tetragonal Cs$_{4}$PdSn$_{4}$ (space group P4$_{2}$/n); DFT-PBE; heat of formation -0.33 eV atom⁻¹
rhombohedral ZnFeScO$_{4}$ (space group R3m); r2SCAN+U+rVV10; heat of formation -2.47 eV atom⁻¹
tetragonal CuAu$_{7}$ (space group I4/mmm); DFT-r2SCAN; heat of formation 0.04 eV atom⁻¹
monoclinic MnSnO$_{4}$ (space group P2/c); r2SCAN+rVV10; heat of formation -1.97 eV atom⁻¹
rhombohedral Ni$_{2}$Ga$_{5}$ (space group R$\bar{3}$m), non-spin-polarized; DFT-r2SCAN; heat of formation -0.22 eV atom⁻¹
monoclinic Mg(ClO$_{4}$)$_{2}$·2H$_{2}$O (space group C2/m); r2SCAN+D3; heat of formation -0.77 eV atom⁻¹ [experiment: formation enthalpy -291.3 kcal/mol for Mg(ClO4)2(H2O)2 (298 K)]
tetragonal ThNiSi (space group I4$_{1}$md); BEEF-vdW; heat of formation -0.82 eV atom⁻¹
trigonal cobaltous chloride (space group P$\bar{3}$m1); r2SCAN+rVV10; heat of formation -1.04 eV atom⁻¹ [experiment: CoCl2 (hexagonal, R-3m): formation enthalpy -312.5 kJ/mol (298 K)]
orthorhombic Cs$_{3}$SrTlSn$_{3}$ (space group Cmc2$_{1}$); DFT-r2SCAN; heat of formation -0.42 eV atom⁻¹
tetragonal K$_{2}$Cd(N$_{3}$)$_{4}$ (space group I$\bar{4}$2m); DFT-r2SCAN; heat of formation 0.17 eV atom⁻¹
Cs2CuInBr6 (space group Fm-3m); PBE0; heat of formation -1.28 eV atom⁻¹
monoclinic CoAsTe (space group P2$_{1}$/c); DFT-r2SCAN; heat of formation -0.22 eV atom⁻¹
tetragonal CsFeO$_{2}$ (space group I$\bar{4}$2d); r2SCAN+rVV10; heat of formation -1.84 eV atom⁻¹
monoclinic Na$_{2}$CaPbO$_{4}$ (space group P2/c); DFT-PBE; heat of formation -1.71 eV atom⁻¹
orthorhombic KMnCrSe$_{2}$ (space group Cccm); DFT-r2SCAN; heat of formation -0.98 eV atom⁻¹
Gd(OH)3 (space group Cmcm); r2SCAN+rVV10; heat of formation -2.02 eV atom⁻¹
Tl2NiF4 (space group I4/mmm); r2SCAN+U; heat of formation -2.11 eV atom⁻¹
orthorhombic LiCaVO$_{4}$ (space group I2$_{1}$2$_{1}$2$_{1}$); r2SCAN+U; heat of formation -2.79 eV atom⁻¹
tetragonal K$_{2}$Cu$_{2}$ZnO$_{4}$ (space group I4/mmm); DFT-r2SCAN; heat of formation -1.10 eV atom⁻¹
rhombohedral Lu$_{4}$Hf$_{3}$O$_{12}$ (space group R3); DFT-r2SCAN; heat of formation -3.83 eV atom⁻¹
hexagonal YCd$_{2}$ (space group P6/mmm); DFT-r2SCAN; heat of formation -0.39 eV atom⁻¹
monoclinic titanium(IV) oxyhydroxide (space group Cm); r2SCAN+rVV10; heat of formation -2.17 eV atom⁻¹
TiPtGa (space group P63/mmc), no spin; DFT-r2SCAN; heat of formation -0.88 eV atom⁻¹
orthorhombic Mn$_{2}$ClF$_{3}$ (space group Imm2); r2SCAN+U; heat of formation -2.52 eV atom⁻¹